Computed values

Q: What does r2SCAN meta-GGA give for CaF$_5$Ti (space group C2/c, no. 15)?
A: The calculated density is 2.91 g/cm^3, the energy above the convex hull of competing phases is 2 meV/atom and the atomization energy per atom is 5.50 eV/atom.